Simulation summary

ruthenium diboride(100) surface (space group Pmmn), 5.7 Å thick | r²SCAN | work function 5.07 eV
IrNi$_{5}$(010) surface (space group Amm2), 6.4 Å thick | PET-OMat-S (machine-learned potential) | surface formation energy 2.37 J/m^2